At the r2SCAN meta-GGA level, the neutral silicon vacancy in PtPd3SiGe3 [Pm] (32-atom supercell, referenced to the pure elements) (remark: doubtful: it includes the strain energy of another functional's geometry) shows a defect formation energy of 1.19 eV.
At the LAK level, the neutral sulfur vacancy (site 1 of 3) in Cd6S3Se2Te [Cm] (36-atom supercell, referenced to the pure elements) (remark: doubtful: it includes the strain energy of another functional's geometry) shows a defect formation energy of 2.31 eV.
At the GGA-PBEsol level, the neutral sulfur vacancy in cooperite (PtS) (-0.75% biaxial (001) strain, 32-atom supercell, S-rich conditions) shows a defect formation energy of 3.68 eV.
According to GGA-PBE, the neutral tin vacancy in Si2GeSn [P3m1] (36-atom supercell, referenced to the pure elements) has a defect formation energy of 1.35 eV.
At the r2SCAN meta-GGA level, a neutral titanium-on-bromine antisite in α-TiBr3 (titanium-rich, 32 atoms/cell) (remark: doubtful: it includes the strain energy of another functional's geometry) shows a defect formation energy of 0.01 eV.
According to r2SCAN+rVV10, a neutral Ir-on-V antisite in VIr3 [Pm-3m] (32-atom cell, V-rich) has a defect formation energy of 3.29 eV.
At the GGA-PBEsol level, neutral interstitial rubidium in CsRb3H4 [Pm-3m] (32-atom supercell, referenced to the pure elements) shows a defect formation energy of 1.99 eV.
According to GGA-PBEsol, a neutral silicon-on-tin antisite (site 1 of 4) in Sn2SiGe3 [P3m1] (36-atom supercell, referenced to the pure elements) (remark: doubtful) has a defect formation energy of -0.07 eV.
At the r2SCAN+D3(BJ)-ATM level, a neutral S vacancy (next to 3 Sn) in SnPt3S2Se6 [P3m1] (36-atom cell, from the pure elements) (remark: doubtful: it includes the strain energy of another functional's geometry) shows a defect formation energy of 1.76 eV.
At the SCAN level, the neutral phosphorus vacancy (site 2 of 4) in In5P4As [Cm] (30-atom supercell, referenced to the pure elements) (remark: doubtful: it includes the strain energy of another functional's geometry) shows a defect formation energy of 2.89 eV.
At the GGA-PBEsol level, a neutral nickel-on-cobalt antisite in CoNiCu4 [R-3m] (24-atom supercell, referenced to the pure elements) shows a defect formation energy of -0.75 eV.
At the r2SCAN meta-GGA level, a neutral Te-on-Se antisite in CdZnSeTe [R3m] (28-atom cell, from the pure elements) (remark: doubtful: it includes the strain energy of another functional's geometry) shows a defect formation energy of 0.44 eV.
At the SCAN level, neutral interstitial magnesium in Mg4AlSb [R-3m] (24-atom supercell, referenced to the pure elements) (remark: doubtful: it includes the strain energy of another functional's geometry) shows a defect formation energy of 0.61 eV.
At the MACE-MPA-0 (machine-learned potential) level, a neutral selenium-on-sulfur antisite in Zn2SSe [P3m1] (36-atom supercell, referenced to the pure elements) shows a defect formation energy of 0.16 eV.
According to GGA-PBE, a neutral W vacancy (site 3 of 3) in HfW5N6 [P-31m] (36-atom cell, from the pure elements) has a defect formation energy of -1.17 eV.
At the MACE-MPA-0 (machine-learned potential) level, neutral oxygen in an interstitial position in alpha-Ti [P63/mmc] (36-atom supercell, referenced to the pure elements) shows a defect formation energy of -5.76 eV.